DFT results

| Formula | Space group | experimental value | Method | Length of lattice vector a [Å] |
|---|---|---|---|---|
| A15 Cr3Ga | No. 223 | a = 4.64 Å (Cr3Si type) | vdW-DF3-opt2 | 4.558 |